Computed values

Formula; Space group; System; Method; Result
Ag₇Cu; Fm3̄m, cubic; Co_Cu, substitution level 1/4; DFT-PBEsol; "cell length a 8.010 Å; average distance from the impurity site to the 12 nearest atoms 2.826 Å; lattice volume change on a per-atom basis -0.155 %"
BeHg₃S₄; I4̄2m, tetragonal; Cd_Hg (site 1 of 2), substitution level 1/24; DFT-r2SCAN; "cell length a 5.660 Å; lattice parameter c 11.19 Å; average distance from the impurity site to the 4 nearest atoms 2.561 Å; lattice volume change on a per-atom basis -0.050 %"
Sn₄PtS₈Se₂; P3m1, trigonal; -; r2SCAN+D3(BJ); "cell length a 3.669 Å; lattice parameter c 29.25 Å"
Fe₂Pt₂Ni₃; C2/m, monoclinic; -; DFT-PBEsol; "cell length a 8.178 Å; b-axis length 3.618 Å; lattice parameter c 5.792 Å; mass density 13.26 g/cm3; average nearest-neighbor distance 2.534 Å; cell angle beta (conventional cell) 97.91 degrees"
FeGe2; -; (100) film, about 9 Å thick; DFT-PBEsol; "cell length a 4.880 Å; b-axis length 5.807 Å; average nearest-neighbor distance 2.394 Å; z_max − z_min of the atomic positions 7.610 Å"
Mg₂Cd₃STe₄; Cm, monoclinic; -; DFT-r2SCAN; "cell length a 7.761 Å; b-axis length 22.60 Å; lattice parameter c 4.515 Å"
Ta₃Nb₅P₈; Cm, monoclinic; -; DFT-r2SCAN; "cell length a 15.19 Å; b-axis length 3.332 Å; lattice parameter c 11.91 Å"
CaNiCN; P4/nmm; O substituting for N, 1 in 8; DFT-r2SCAN; "cell length a 3.437 Å; lattice parameter c 7.407 Å; mean distance between the dopant and the closest atom 1.462 Å; lattice volume change on a per-atom basis -0.487 %"